Relaxed structures from a DFT study of SiMe3Cl adsorbed on bare α-Al2O3(1-102)

They can include metastable forms and reference structures, such as a clean host or a free molecule. Learned potentials proposed many of the starting structures, and made any amorphous part.

A slab (Al60C3ClH9O90Si), relaxed in r2SCAN+rVV10 with the first 50 atoms held:
164
Lattice="10.7983 0 0 0.6738 11.2722 0 0 0 30" pbc="T T F"
O 1.942 0.214 5
O 6.597 0.615 5
O 8.556 2.468 5
O 2.412 2.869 5
O 4.371 4.723 5
O 9.026 5.123 5
O 10.985 6.977 5
O 4.841 7.378 5
O 6.8 9.231 5
O 0.657 9.632 5
Al 8.32 0.701 5.405
Al 1.066 1.7 5.405
Al 4.136 2.955 5.405
Al 7.68 3.955 5.405
Al 10.749 5.21 5.405
Al 3.495 6.209 5.405
Al 6.565 7.464 5.405
Al 10.109 8.464 5.405
Al 2.38 9.719 5.405
Al 5.924 10.718 5.405
O 10.227 0.906 5.92
O 4.373 1.151 5.92
O 6.042 3.16 5.92
O 10.987 3.405 5.92
O 1.858 5.415 5.92
O 6.802 5.66 5.92
O 8.472 7.669 5.92
O 2.618 7.914 5.92
O 4.287 9.924 5.92
O 9.231 10.169 5.92
Al 2.884 0.315 6.686
Al 6.163 1.457 6.686
Al 9.498 2.569 6.686
Al 1.978 3.712 6.686
Al 5.314 4.824 6.686
Al 8.592 5.966 6.686
Al 1.129 7.078 6.686
Al 4.408 8.221 6.686
Al 7.743 9.333 6.686
Al 11.021 10.475 6.686
O 7.975 1.323 7.135
O 1.775 1.754 7.135
O 3.791 3.577 7.135
O 8.389 4.008 7.135
O 10.404 5.831 7.135
O 4.204 6.263 7.135
O 6.22 8.086 7.135
O 10.818 8.517 7.135
O 2.035 10.34 7.135
O 6.633 10.772 7.135
O 5.486 1.725 8.412
O 10.093 2.151 8.411
O 1.302 3.98 8.412
O 5.909 4.407 8.412
O 7.915 6.234 8.411
O 1.726 6.66 8.412
O 3.732 8.488 8.413
O 8.338 8.915 8.412
O 10.344 10.742 8.412
O 4.154 11.169 8.412
Al 8.591 0.926 8.804
Al 1.104 2.052 8.803
Al 4.411 3.184 8.805
Al 7.716 4.307 8.803
Al 11.022 5.436 8.804
Al 3.536 6.56 8.805
Al 6.837 7.69 8.804
Al 10.147 8.814 8.804
Al 2.654 9.944 8.803
Al 5.963 11.07 8.804
O 7.095 0.095 9.498
O 1.234 0.345 9.497
O 2.911 2.351 9.496
O 7.847 2.599 9.497
O 9.525 4.604 9.496
O 3.665 4.855 9.503
O 5.342 6.858 9.501
O 10.277 7.108 9.497
O 1.157 9.113 9.498
O 6.091 9.363 9.498
Al 3.041 0.644 10.188
Al 6.35 1.769 10.192
Al 9.651 2.898 10.189
Al 2.167 4.022 10.189
Al 5.47 5.154 10.205
Al 8.781 6.276 10.19
Al 1.289 7.406 10.19
Al 4.595 8.529 10.193
Al 7.897 9.66 10.191
Al 11.209 10.785 10.188
O 4.848 0.544 10.583
O 9.457 0.969 10.582
O 0.663 2.797 10.581
O 5.274 3.226 10.583
O 7.281 5.052 10.582
O 1.089 5.479 10.581
O 3.098 7.303 10.587
O 7.703 7.734 10.582
O 9.707 9.562 10.582
O 3.517 9.988 10.582
O 2.367 0.94 11.858
O 6.968 1.369 11.861
O 8.979 3.194 11.859
O 2.783 3.623 11.857
O 4.817 5.442 11.886
O 9.401 5.883 11.856
O 0.613 7.706 11.857
O 5.215 8.134 11.861
O 7.226 9.96 11.861
O 1.028 10.391 11.859
Al 5.444 0.129 12.308
Al 8.779 1.235 12.306
Al 1.257 2.377 12.301
Al 4.606 3.514 12.314
Al 7.863 4.636 12.31
Al 0.409 5.749 12.303
Al 3.708 6.871 12.314
Al 7.023 7.993 12.308
Al 10.3 9.144 12.307
Al 2.839 10.252 12.305
O 10.57 1.544 13.071
O 4.713 1.793 13.075
O 6.385 3.787 13.075
O 0.532 4.043 13.069
O 2.199 6.054 13.069
O 7.155 6.3 13.071
O 8.814 8.311 13.074
O 2.959 8.556 13.071
O 4.628 10.564 13.072
O 9.574 10.807 13.074
Al 3.078 0.994 13.581
Al 6.625 1.995 13.589
Al 9.691 3.249 13.581
Al 2.424 4.249 13.57
Al 9.051 6.504 13.583
Al 1.326 7.76 13.58
Al 4.863 8.759 13.583
Al 7.934 10.011 13.586
Al 0.682 11.012 13.585
Al 5.539 5.496 13.7
O 6.387 0.227 13.999
O 8.349 2.078 13.999
O 2.199 2.481 13.999
O 4.139 4.332 13.995
O 8.825 4.736 13.988
O 10.776 6.592 13.994
O 4.614 6.997 13.997
O 6.586 8.843 13.996
O 11.246 9.245 13.995
O 2.404 11.101 13.996
H 4.36 2.563 15.59
H 3.385 6.034 15.846
Cl 6.385 5.224 16.029
H 2.36 4.744 16.522
C 4.645 2.621 16.641
C 3.206 5.41 16.725
H 5.601 2.116 16.8
Si 4.728 4.411 17.114
H 3.886 2.102 17.234
H 2.93 6.053 17.563
C 5.262 4.632 18.881
H 6.191 4.098 19.088
H 5.412 5.686 19.121
H 4.491 4.241 19.55

A slab (Al60C3ClH9O90Si), relaxed in r2SCAN+rVV10 with the first 50 atoms held:
164
Lattice="10.7983 0 0 0.6738 11.2722 0 0 0 30" pbc="T T F"
O 1.942 0.214 5
O 6.597 0.615 5
O 8.556 2.468 5
O 2.412 2.869 5
O 4.371 4.723 5
O 9.026 5.123 5
O 10.985 6.977 5
O 4.841 7.378 5
O 6.8 9.231 5
O 0.657 9.632 5
Al 8.32 0.701 5.405
Al 1.066 1.7 5.405
Al 4.136 2.955 5.405
Al 7.68 3.955 5.405
Al 10.749 5.21 5.405
Al 3.495 6.209 5.405
Al 6.565 7.464 5.405
Al 10.109 8.464 5.405
Al 2.38 9.719 5.405
Al 5.924 10.718 5.405
O 10.227 0.906 5.92
O 4.373 1.151 5.92
O 6.042 3.16 5.92
O 10.987 3.405 5.92
O 1.858 5.415 5.92
O 6.802 5.66 5.92
O 8.472 7.669 5.92
O 2.618 7.914 5.92
O 4.287 9.924 5.92
O 9.231 10.169 5.92
Al 2.884 0.315 6.686
Al 6.163 1.457 6.686
Al 9.498 2.569 6.686
Al 1.978 3.712 6.686
Al 5.314 4.824 6.686
Al 8.592 5.966 6.686
Al 1.129 7.078 6.686
Al 4.408 8.221 6.686
Al 7.743 9.333 6.686
Al 11.021 10.475 6.686
O 7.975 1.323 7.135
O 1.775 1.754 7.135
O 3.791 3.577 7.135
O 8.389 4.008 7.135
O 10.404 5.831 7.135
O 4.204 6.263 7.135
O 6.22 8.086 7.135
O 10.818 8.517 7.135
O 2.035 10.34 7.135
O 6.633 10.772 7.135
O 5.486 1.726 8.412
O 10.095 2.152 8.412
O 1.302 3.979 8.413
O 5.909 4.406 8.412
O 7.915 6.234 8.412
O 1.725 6.66 8.412
O 3.731 8.488 8.412
O 8.338 8.915 8.411
O 10.345 10.743 8.412
O 4.153 11.17 8.412
Al 8.592 0.928 8.804
Al 1.107 2.051 8.805
Al 4.408 3.181 8.804
Al 7.718 4.305 8.804
Al 11.023 5.435 8.803
Al 3.534 6.561 8.804
Al 6.836 7.69 8.804
Al 10.147 8.816 8.803
Al 2.655 9.948 8.805
Al 5.96 11.071 8.803
O 7.096 0.096 9.496
O 1.236 0.346 9.503
O 2.913 2.349 9.501
O 7.849 2.6 9.497
O 9.526 4.604 9.498
O 3.662 4.854 9.498
O 5.34 6.859 9.498
O 10.277 7.109 9.497
O 1.156 9.114 9.496
O 6.092 9.363 9.497
Al 3.041 0.645 10.205
Al 6.351 1.768 10.19
Al 9.658 2.897 10.19
Al 2.166 4.02 10.193
Al 5.468 5.151 10.191
Al 8.78 6.277 10.188
Al 1.285 7.407 10.188
Al 4.594 8.533 10.192
Al 7.896 9.662 10.189
Al 11.21 10.786 10.189
O 4.851 0.544 10.582
O 9.458 0.97 10.581
O 0.669 2.794 10.587
O 5.274 3.225 10.582
O 7.278 5.053 10.582
O 1.088 5.479 10.582
O 3.093 7.308 10.583
O 7.701 7.733 10.582
O 9.706 9.561 10.581
O 3.518 9.989 10.583
O 2.388 0.933 11.886
O 6.972 1.375 11.856
O 8.982 3.198 11.857
O 2.786 3.625 11.861
O 4.797 5.451 11.861
O 9.397 5.882 11.859
O 0.612 7.704 11.858
O 5.212 8.132 11.861
O 7.224 9.958 11.858
O 1.028 10.387 11.857
Al 5.434 0.128 12.31
Al 8.778 1.24 12.303
Al 1.279 2.362 12.314
Al 4.594 3.484 12.308
Al 7.871 4.635 12.307
Al 0.41 5.744 12.305
Al 3.688 6.892 12.308
Al 7.024 7.999 12.306
Al 10.3 9.14 12.301
Al 2.851 10.278 12.314
O 10.568 1.545 13.069
O 4.726 1.791 13.071
O 6.385 3.802 13.074
O 0.53 4.048 13.071
O 2.199 6.056 13.072
O 7.145 6.299 13.074
O 8.815 8.308 13.07
O 2.958 8.557 13.076
O 4.63 10.55 13.075
O 9.575 10.807 13.069
Al 6.622 1.996 13.583
Al 9.695 3.252 13.58
Al 2.434 4.251 13.583
Al 5.505 5.502 13.586
Al 9.051 6.503 13.585
Al 1.322 7.758 13.581
Al 4.87 8.758 13.589
Al 7.936 10.012 13.581
Al 0.668 11.013 13.57
Al 3.11 0.987 13.7
O 6.396 0.227 13.988
O 8.347 2.083 13.994
O 2.186 2.488 13.997
O 4.157 4.334 13.996
O 8.817 4.737 13.995
O 10.774 6.592 13.996
O 4.632 6.99 13.999
O 6.594 8.841 13.998
O 11.242 9.244 13.998
O 2.383 11.096 13.996
H 2.558 9.357 15.627
H 0.972 1.568 15.826
Cl 3.958 0.707 16.026
H 10.719 0.326 16.549
C 0.786 0.973 16.723
C 2.834 9.425 16.68
H 3.776 8.899 16.857
Si 2.959 11.219 17.127
H 2.056 8.936 17.273
H 0.537 1.647 17.546
C 2.829 0.181 18.889
H 3 1.235 19.115
H 4.42 10.903 19.102
H 2.725 11.087 19.566

A slab (Al60C3ClH9O90Si), relaxed in r2SCAN+rVV10 with the first 50 atoms held:
164
Lattice="10.7983 0 0 0.6738 11.2722 0 0 0 30" pbc="T T F"
O 1.942 0.214 5
O 6.597 0.615 5
O 8.556 2.468 5
O 2.412 2.869 5
O 4.371 4.723 5
O 9.026 5.123 5
O 10.985 6.977 5
O 4.841 7.378 5
O 6.8 9.231 5
O 0.657 9.632 5
Al 8.32 0.701 5.405
Al 1.066 1.7 5.405
Al 4.136 2.955 5.405
Al 7.68 3.955 5.405
Al 10.749 5.21 5.405
Al 3.495 6.209 5.405
Al 6.565 7.464 5.405
Al 10.109 8.464 5.405
Al 2.38 9.719 5.405
Al 5.924 10.718 5.405
O 10.227 0.906 5.92
O 4.373 1.151 5.92
O 6.042 3.16 5.92
O 10.987 3.405 5.92
O 1.858 5.415 5.92
O 6.802 5.66 5.92
O 8.472 7.669 5.92
O 2.618 7.914 5.92
O 4.287 9.924 5.92
O 9.231 10.169 5.92
Al 2.884 0.315 6.686
Al 6.163 1.457 6.686
Al 9.498 2.569 6.686
Al 1.978 3.712 6.686
Al 5.314 4.824 6.686
Al 8.592 5.966 6.686
Al 1.129 7.078 6.686
Al 4.408 8.221 6.686
Al 7.743 9.333 6.686
Al 11.021 10.475 6.686
O 7.975 1.323 7.135
O 1.775 1.754 7.135
O 3.791 3.577 7.135
O 8.389 4.008 7.135
O 10.404 5.831 7.135
O 4.204 6.263 7.135
O 6.22 8.086 7.135
O 10.818 8.517 7.135
O 2.035 10.34 7.135
O 6.633 10.772 7.135
O 5.486 1.726 8.412
O 10.095 2.151 8.412
O 1.302 3.979 8.413
O 5.909 4.406 8.412
O 7.915 6.234 8.412
O 1.725 6.66 8.412
O 3.731 8.488 8.412
O 8.338 8.915 8.411
O 10.345 10.743 8.412
O 4.153 11.17 8.412
Al 8.593 0.927 8.804
Al 1.107 2.051 8.805
Al 4.408 3.181 8.804
Al 7.718 4.305 8.804
Al 11.023 5.435 8.803
Al 3.534 6.561 8.804
Al 6.836 7.69 8.804
Al 10.147 8.816 8.803
Al 2.655 9.948 8.805
Al 5.96 11.071 8.804
O 7.096 0.096 9.496
O 1.236 0.346 9.503
O 2.913 2.349 9.501
O 7.849 2.599 9.497
O 9.526 4.604 9.498
O 3.662 4.854 9.498
O 5.34 6.859 9.498
O 10.277 7.109 9.497
O 1.156 9.114 9.496
O 6.092 9.363 9.497
Al 3.041 0.645 10.205
Al 6.351 1.768 10.19
Al 9.658 2.897 10.19
Al 2.166 4.02 10.193
Al 5.468 5.151 10.192
Al 8.78 6.277 10.189
Al 1.285 7.407 10.188
Al 4.594 8.533 10.192
Al 7.896 9.662 10.189
Al 11.21 10.786 10.189
O 4.851 0.544 10.582
O 9.458 0.97 10.581
O 0.669 2.794 10.587
O 5.274 3.225 10.582
O 7.278 5.053 10.582
O 1.088 5.479 10.582
O 3.093 7.308 10.583
O 7.701 7.733 10.582
O 9.706 9.561 10.581
O 3.518 9.989 10.583
O 2.388 0.933 11.886
O 6.972 1.375 11.856
O 8.982 3.198 11.857
O 2.786 3.625 11.861
O 4.797 5.451 11.861
O 9.397 5.882 11.859
O 0.612 7.704 11.858
O 5.213 8.132 11.861
O 7.224 9.958 11.859
O 1.028 10.387 11.857
Al 5.434 0.127 12.31
Al 8.778 1.24 12.303
Al 1.279 2.362 12.314
Al 4.594 3.484 12.308
Al 7.871 4.635 12.307
Al 0.41 5.744 12.305
Al 3.688 6.892 12.308
Al 7.024 7.999 12.306
Al 10.3 9.14 12.301
Al 2.851 10.278 12.314
O 10.568 1.545 13.069
O 4.726 1.791 13.071
O 6.385 3.802 13.075
O 0.53 4.048 13.071
O 2.199 6.056 13.072
O 7.145 6.299 13.074
O 8.815 8.307 13.07
O 2.958 8.557 13.076
O 4.63 10.55 13.075
O 9.575 10.807 13.069
Al 6.622 1.995 13.583
Al 9.695 3.251 13.58
Al 2.434 4.251 13.583
Al 5.505 5.502 13.586
Al 9.051 6.503 13.585
Al 1.322 7.758 13.581
Al 4.87 8.758 13.589
Al 7.936 10.012 13.581
Al 0.668 11.013 13.57
Al 3.11 0.987 13.7
O 6.396 0.227 13.988
O 8.347 2.083 13.994
O 2.186 2.488 13.996
O 4.157 4.334 13.996
O 8.817 4.737 13.995
O 10.774 6.592 13.996
O 4.632 6.99 13.999
O 6.594 8.841 13.998
O 11.242 9.244 13.998
O 2.383 11.095 13.996
H 2.561 9.35 15.631
H 0.966 1.569 15.818
Cl 3.954 0.708 16.027
H 10.714 0.315 16.524
C 0.775 0.967 16.71
C 2.834 9.424 16.684
H 3.777 8.903 16.866
Si 2.95 11.221 17.123
H 2.056 8.935 17.277
H 0.512 1.634 17.534
C 2.811 0.195 18.887
H 2.977 1.251 19.106
H 4.404 10.922 19.108
H 2.705 11.103 19.562

A slab (Al60C3ClH9O90Si), relaxed in r2SCAN+rVV10 with the first 50 atoms held:
164
Lattice="10.7983 0 0 0.6738 11.2722 0 0 0 30" pbc="T T F"
O 1.942 0.214 5
O 6.597 0.615 5
O 8.556 2.468 5
O 2.412 2.869 5
O 4.371 4.723 5
O 9.026 5.123 5
O 10.985 6.977 5
O 4.841 7.378 5
O 6.8 9.231 5
O 0.657 9.632 5
Al 8.32 0.701 5.405
Al 1.066 1.7 5.405
Al 4.136 2.955 5.405
Al 7.68 3.955 5.405
Al 10.749 5.21 5.405
Al 3.495 6.209 5.405
Al 6.565 7.464 5.405
Al 10.109 8.464 5.405
Al 2.38 9.719 5.405
Al 5.924 10.718 5.405
O 10.227 0.906 5.92
O 4.373 1.151 5.92
O 6.042 3.16 5.92
O 10.987 3.405 5.92
O 1.858 5.415 5.92
O 6.802 5.66 5.92
O 8.472 7.669 5.92
O 2.618 7.914 5.92
O 4.287 9.924 5.92
O 9.231 10.169 5.92
Al 2.884 0.315 6.686
Al 6.163 1.457 6.686
Al 9.498 2.569 6.686
Al 1.978 3.712 6.686
Al 5.314 4.824 6.686
Al 8.592 5.966 6.686
Al 1.129 7.078 6.686
Al 4.408 8.221 6.686
Al 7.743 9.333 6.686
Al 11.021 10.475 6.686
O 7.975 1.323 7.135
O 1.775 1.754 7.135
O 3.791 3.577 7.135
O 8.389 4.008 7.135
O 10.404 5.831 7.135
O 4.204 6.263 7.135
O 6.22 8.086 7.135
O 10.818 8.517 7.135
O 2.035 10.34 7.135
O 6.633 10.772 7.135
O 5.486 1.724 8.412
O 10.095 2.151 8.412
O 1.302 3.979 8.412
O 5.91 4.406 8.411
O 7.915 6.234 8.412
O 1.725 6.661 8.411
O 3.732 8.489 8.413
O 8.338 8.915 8.412
O 10.345 10.743 8.412
O 4.152 11.17 8.412
Al 8.593 0.926 8.804
Al 1.107 2.05 8.805
Al 4.408 3.18 8.803
Al 7.718 4.305 8.804
Al 11.022 5.436 8.803
Al 3.535 6.563 8.804
Al 6.835 7.691 8.804
Al 10.147 8.816 8.803
Al 2.657 9.947 8.805
Al 5.96 11.07 8.804
O 7.096 0.095 9.497
O 1.236 0.346 9.504
O 2.912 2.348 9.5
O 7.848 2.598 9.497
O 9.525 4.604 9.497
O 3.663 4.854 9.496
O 5.34 6.86 9.5
O 10.276 7.109 9.496
O 1.157 9.115 9.497
O 6.091 9.363 9.498
Al 3.04 0.645 10.206
Al 6.352 1.765 10.191
Al 9.657 2.897 10.189
Al 2.166 4.022 10.189
Al 5.468 5.151 10.189
Al 8.778 6.278 10.187
Al 1.286 7.408 10.187
Al 4.595 8.533 10.198
Al 7.896 9.661 10.19
Al 11.212 10.785 10.191
O 4.85 0.542 10.584
O 9.459 0.969 10.581
O 0.668 2.794 10.584
O 5.274 3.224 10.58
O 7.278 5.052 10.581
O 1.088 5.48 10.579
O 3.094 7.308 10.583
O 7.699 7.733 10.583
O 9.707 9.562 10.582
O 3.52 9.99 10.586
O 2.383 0.931 11.89
O 6.972 1.372 11.858
O 8.981 3.196 11.857
O 2.786 3.627 11.854
O 4.797 5.449 11.858
O 9.396 5.882 11.857
O 0.61 7.704 11.856
O 5.207 8.138 11.873
O 7.221 9.957 11.859
O 1.034 10.388 11.861
Al 5.429 0.124 12.314
Al 8.779 1.239 12.303
Al 1.273 2.367 12.311
Al 4.593 3.483 12.303
Al 7.871 4.634 12.305
Al 0.408 5.745 12.301
Al 3.693 6.895 12.309
Al 7.016 7.999 12.308
Al 10.301 9.14 12.301
Al 2.857 10.275 12.317
O 10.567 1.543 13.069
O 4.724 1.791 13.066
O 6.386 3.8 13.073
O 0.525 4.051 13.062
O 2.2 6.056 13.07
O 7.145 6.297 13.072
O 8.817 8.307 13.068
O 2.954 8.554 13.072
O 4.627 10.556 13.094
O 9.578 10.806 13.068
Al 6.622 1.992 13.582
Al 9.695 3.252 13.579
Al 2.432 4.253 13.576
Al 5.506 5.495 13.58
Al 9.05 6.504 13.581
Al 1.321 7.757 13.575
Al 4.861 8.756 13.629
Al 7.94 10.011 13.575
Al 0.674 11.012 13.573
Al 3.098 1.002 13.693
O 6.397 0.222 13.989
O 8.347 2.083 13.994
O 2.177 2.497 13.983
O 4.156 4.328 13.993
O 8.817 4.737 13.994
O 10.773 6.592 13.994
O 4.633 6.977 13.998
O 6.601 8.837 14
O 11.245 9.244 14
O 2.387 11.099 14.022
H 3.427 9.488 15.297
H 5.142 9.211 15.895
Cl 4.003 1.126 16.085
C 4.082 9.307 16.162
H 0.914 0.095 16.562
H 3.77 8.379 16.643
Si 3.862 10.811 17.225
C 2.083 11.222 17.523
H 1.581 10.406 18.049
H 1.299 0.861 18.113
H 5.932 10.578 18.544
C 4.882 10.765 18.773
H 4.14 0.434 19.321
H 4.531 9.966 19.431

A slab (Al60C3ClH9O90Si), relaxed in r2SCAN+rVV10 with the first 50 atoms held:
164
Lattice="10.7983 0 0 0.6738 11.2722 0 0 0 30" pbc="T T F"
O 1.942 0.214 5
O 6.597 0.615 5
O 8.556 2.468 5
O 2.412 2.869 5
O 4.371 4.723 5
O 9.026 5.123 5
O 10.985 6.977 5
O 4.841 7.378 5
O 6.8 9.231 5
O 0.657 9.632 5
Al 8.32 0.701 5.405
Al 1.066 1.7 5.405
Al 4.136 2.955 5.405
Al 7.68 3.955 5.405
Al 10.749 5.21 5.405
Al 3.495 6.209 5.405
Al 6.565 7.464 5.405
Al 10.109 8.464 5.405
Al 2.38 9.719 5.405
Al 5.924 10.718 5.405
O 10.227 0.906 5.92
O 4.373 1.151 5.92
O 6.042 3.16 5.92
O 10.987 3.405 5.92
O 1.858 5.415 5.92
O 6.802 5.66 5.92
O 8.472 7.669 5.92
O 2.618 7.914 5.92
O 4.287 9.924 5.92
O 9.231 10.169 5.92
Al 2.884 0.315 6.686
Al 6.163 1.457 6.686
Al 9.498 2.569 6.686
Al 1.978 3.712 6.686
Al 5.314 4.824 6.686
Al 8.592 5.966 6.686
Al 1.129 7.078 6.686
Al 4.408 8.221 6.686
Al 7.743 9.333 6.686
Al 11.021 10.475 6.686
O 7.975 1.323 7.135
O 1.775 1.754 7.135
O 3.791 3.577 7.135
O 8.389 4.008 7.135
O 10.404 5.831 7.135
O 4.204 6.263 7.135
O 6.22 8.086 7.135
O 10.818 8.517 7.135
O 2.035 10.34 7.135
O 6.633 10.772 7.135
O 5.486 1.727 8.411
O 10.093 2.15 8.411
O 1.304 3.975 8.413
O 5.905 4.405 8.413
O 7.915 6.231 8.41
O 1.727 6.658 8.412
O 3.732 8.492 8.413
O 8.341 8.914 8.409
O 10.347 10.745 8.411
O 4.151 11.176 8.412
Al 8.593 0.926 8.803
Al 1.104 2.049 8.799
Al 4.408 3.18 8.805
Al 7.716 4.306 8.802
Al 11.026 5.433 8.802
Al 3.537 6.561 8.807
Al 6.834 7.688 8.804
Al 10.15 8.816 8.803
Al 2.659 9.956 8.807
Al 5.957 11.072 8.804
O 7.097 0.096 9.493
O 1.236 0.353 9.509
O 2.911 2.353 9.512
O 7.849 2.601 9.497
O 9.527 4.603 9.495
O 3.657 4.849 9.511
O 5.338 6.854 9.498
O 10.283 7.106 9.495
O 1.159 9.117 9.493
O 6.091 9.363 9.493
Al 3.04 0.651 10.229
Al 6.352 1.768 10.19
Al 9.646 2.896 10.191
Al 2.168 4.01 10.2
Al 5.467 5.147 10.198
Al 8.78 6.275 10.182
Al 1.29 7.413 10.184
Al 4.593 8.541 10.19
Al 7.9 9.66 10.181
Al 11.211 10.787 10.193
O 4.854 0.545 10.579
O 9.461 0.974 10.589
O 0.663 2.793 10.573
O 5.267 3.223 10.585
O 7.278 5.044 10.582
O 1.099 5.468 10.585
O 3.094 7.313 10.578
O 7.701 7.728 10.571
O 9.71 9.56 10.574
O 3.518 10.002 10.585
O 9.405 5.882 11.844
O 7.233 9.949 11.843
O 2.391 0.956 11.922
O 6.971 1.39 11.853
O 9.004 3.194 11.873
O 2.763 3.555 11.921
O 4.779 5.439 11.86
O 0.615 7.702 11.851
O 5.208 8.128 11.857
O 1.032 10.392 11.858
Al 5.449 0.121 12.301
Al 8.773 1.25 12.316
Al 1.247 2.331 12.256
Al 4.604 3.46 12.32
Al 7.874 4.624 12.308
Al 0.405 5.748 12.291
Al 3.703 6.914 12.301
Al 7.019 8 12.294
Al 10.309 9.146 12.295
Al 2.86 10.299 12.327
O 7.139 6.299 13.05
O 4.646 10.529 13.047
O 10.595 1.552 13.104
O 4.716 1.784 13.078
O 6.377 3.799 13.082
O 0.575 4.024 13.06
O 2.205 6.07 13.054
O 8.824 8.305 13.055
O 2.962 8.559 13.076
O 9.588 10.81 13.066
Al 6.609 1.98 13.607
Al 9.706 3.256 13.635
Al 2.435 4.319 13.555
Al 5.505 5.498 13.58
Al 9.046 6.511 13.565
Al 1.329 7.766 13.575
Al 4.877 8.759 13.608
Al 7.948 9.999 13.573
Al 0.679 10.997 13.59
O 6.419 0.21 13.946
Al 3.231 0.86 13.89
O 8.341 2.084 13.997
O 4.141 4.327 13.991
O 8.804 4.751 13.963
O 10.78 6.574 13.982
O 4.632 6.984 13.994
O 6.607 8.826 13.98
O 11.236 9.233 13.991
O 2.393 11.091 13.987
O 2.17 2.501 14.298
H 10.801 4.619 15.536
H 9.836 3.101 15.705
Cl 4.082 0.591 15.907
Si 1.535 2.544 15.892
C 10.782 3.613 15.96
H 10.69 0.719 16.159
H 1.524 0.083 16.49
C 0.876 0.945 16.591
H 2.737 4.559 16.662
H 3.766 3.132 16.824
C 2.748 3.497 16.933
H 10.637 3.749 17.039
H 0.694 1.128 17.656
H 2.461 3.433 17.986

A slab (Al60C3ClH9O90Si), relaxed in r2SCAN+rVV10 with the first 50 atoms held:
164
Lattice="10.7983 0 0 0.6738 11.2722 0 0 0 30" pbc="T T F"
O 1.942 0.214 5
O 6.597 0.615 5
O 8.556 2.468 5
O 2.412 2.869 5
O 4.371 4.723 5
O 9.026 5.123 5
O 10.985 6.977 5
O 4.841 7.378 5
O 6.8 9.231 5
O 0.657 9.632 5
Al 8.32 0.701 5.405
Al 1.066 1.7 5.405
Al 4.136 2.955 5.405
Al 7.68 3.955 5.405
Al 10.749 5.21 5.405
Al 3.495 6.209 5.405
Al 6.565 7.464 5.405
Al 10.109 8.464 5.405
Al 2.38 9.719 5.405
Al 5.924 10.718 5.405
O 10.227 0.906 5.92
O 4.373 1.151 5.92
O 6.042 3.16 5.92
O 10.987 3.405 5.92
O 1.858 5.415 5.92
O 6.802 5.66 5.92
O 8.472 7.669 5.92
O 2.618 7.914 5.92
O 4.287 9.924 5.92
O 9.231 10.169 5.92
Al 2.884 0.315 6.686
Al 6.163 1.457 6.686
Al 9.498 2.569 6.686
Al 1.978 3.712 6.686
Al 5.314 4.824 6.686
Al 8.592 5.966 6.686
Al 1.129 7.078 6.686
Al 4.408 8.221 6.686
Al 7.743 9.333 6.686
Al 11.021 10.475 6.686
O 7.975 1.323 7.135
O 1.775 1.754 7.135
O 3.791 3.577 7.135
O 8.389 4.008 7.135
O 10.404 5.831 7.135
O 4.204 6.263 7.135
O 6.22 8.086 7.135
O 10.818 8.517 7.135
O 2.035 10.34 7.135
O 6.633 10.772 7.135
O 5.485 1.729 8.41
O 10.092 2.156 8.41
O 1.303 3.977 8.407
O 5.915 4.411 8.416
O 7.919 6.231 8.417
O 1.723 6.663 8.41
O 3.729 8.486 8.414
O 8.339 8.911 8.412
O 10.343 10.741 8.412
O 4.152 11.17 8.408
Al 8.592 0.933 8.808
Al 1.097 2.054 8.802
Al 4.413 3.187 8.803
Al 7.726 4.307 8.808
Al 11.024 5.431 8.794
Al 3.532 6.557 8.803
Al 6.841 7.686 8.805
Al 10.146 8.816 8.805
Al 2.65 9.946 8.805
Al 5.961 11.072 8.803
O 7.092 0.095 9.492
O 1.23 0.347 9.493
O 2.913 2.353 9.496
O 7.843 2.603 9.492
O 9.533 4.61 9.51
O 3.664 4.854 9.495
O 5.34 6.858 9.501
O 10.28 7.107 9.512
O 1.152 9.11 9.507
O 6.094 9.361 9.496
Al 3.034 0.649 10.186
Al 6.348 1.774 10.189
Al 9.652 2.896 10.212
Al 2.18 4.003 10.189
Al 5.483 5.151 10.198
Al 8.783 6.267 10.214
Al 1.275 7.411 10.192
Al 4.595 8.534 10.185
Al 7.898 9.665 10.185
Al 11.201 10.797 10.192
O 4.841 0.542 10.571
O 9.452 0.972 10.577
O 0.668 2.807 10.585
O 5.266 3.232 10.584
O 7.299 5.051 10.608
O 1.106 5.474 10.553
O 3.079 7.308 10.59
O 7.709 7.728 10.588
O 9.704 9.557 10.582
O 3.514 9.989 10.573
O 6.947 1.367 11.849
O 2.357 0.946 11.85
O 8.996 3.178 11.867
O 2.762 3.662 11.877
O 4.79 5.461 11.855
O 9.45 5.892 11.905
O 0.572 7.657 11.912
O 5.213 8.135 11.853
O 7.228 9.948 11.856
O 1.02 10.38 11.853
Al 0.45 5.665 12.222
Al 5.442 0.128 12.29
Al 8.786 1.31 12.326
Al 1.227 2.401 12.334
Al 4.564 3.504 12.31
Al 7.913 4.547 12.342
Al 3.688 6.886 12.303
Al 7.022 8.01 12.3
Al 10.284 9.172 12.311
Al 2.836 10.283 12.289
O 2.974 8.572 13.046
O 10.56 1.531 13.07
O 4.7 1.797 13.06
O 6.371 3.806 13.074
O 0.533 4.076 13.118
O 2.141 6.096 13.1
O 7.145 6.307 13.072
O 8.825 8.293 13.088
O 4.629 10.563 13.052
O 9.557 10.818 13.071
Al 1.38 7.83 13.546
Al 3.074 0.992 13.578
Al 6.578 1.988 13.575
Al 5.514 5.503 13.575
Al 8.977 6.498 13.581
Al 4.873 8.77 13.572
Al 7.929 10.035 13.587
Al 0.675 11.042 13.593
Al 2.412 4.245 13.678
O 6.346 0.221 13.984
O 8.273 2.076 13.968
O 2.209 2.466 13.979
Al 9.722 3.184 13.972
O 4.157 4.351 13.986
O 8.812 4.754 14.018
O 4.618 6.995 13.987
O 6.593 8.842 13.99
O 11.235 9.257 13.97
O 2.409 11.082 13.98
O 10.731 6.67 14.292
H 1.477 4.102 15.596
H 2.704 5.49 15.639
Si 0.409 6.393 15.901
H 2.222 8.179 15.862
Cl 10.365 2.716 16.025
C 1.746 5.09 15.996
C 1.332 7.926 16.457
H 0.716 8.821 16.508
H 9.161 5.219 16.601
C 9.691 6.115 16.921
H 9.023 6.98 16.853
H 1.923 4.847 17.049
H 1.728 7.703 17.454
H 9.957 5.992 17.974
